{"compound": "trigonal In₂Al₂P₃As(112̄0) slab", "space_group": "P3m1", "system": "film thickness 10.1 Å", "method": "HSE06", "computed energy gap [eV]": 2.23}
{"compound": "orthorhombic AuIn₃SnSb", "space_group": "Pmm2", "method": "r2SCAN+D3(BJ)", "average DOS within approximately ±0.4 eV of the Fermi level [states/eV per atom]": 0.478}
{"compound": "rhombohedral CaNi₃", "space_group": "R3̄m", "method": "SevenNet-l3i5 (machine-learned potential)", "V/N [Å^3/atom]": 14.5}
{"compound": "tetragonal KNa₂NiO₂", "space_group": "I4/mmm", "system": "substitutional Sn on the Ni site, 1 out of 5", "method": "PBEsol", "remark": "doubtful: two programs disagree under PBEsol", "total spin moment per cell [Bohr magnetons]": 4.963}
{"compound": "orthorhombic germanium diselenide (GeSe₂)", "space_group": "Fdd2", "method": "HSE06", "computed largest spacing between adjacent energy levels near the Fermi level [eV]": 2.569, "computed energy of the lowest unoccupied state relative to the highest occupied state [eV]": 2.569, "experiment": "GeSe2 (amorphous): optical gap = 2.25 eV"}
{"compound": "orthorhombic MgNi₂Pd₂Ag₄", "space_group": "Immm", "method": "BEEF-vdW", "formation energy per atom [eV per atom]": -0.03}
{"compound": "monoclinic SrGeP₂O₈", "space_group": "C2/c", "system": "neutral P interstitial, periodic cell with 48 atoms", "method": "r2SCAN", "total spin moment per cell [Bohr magnetons]": 1, "maximum local spin moment [Bohr magnetons]": 0.172}
{"compound": "orthorhombic RbVSe₂", "space_group": "Fddd", "system": "neutral vacant vanadium site (site 1 of 2), periodic cell with 32 atoms", "method": "r2SCAN", "remark": "doubtful", "average DOS within approximately ±0.4 eV of the Fermi level [states/eV per atom]": 0.344, "spin polarisation of the electronic states near the Fermi level [%]": 26.05, "total spin moment per cell [Bohr magnetons]": 6.183, "maximum local spin moment [Bohr magnetons]": 1.816}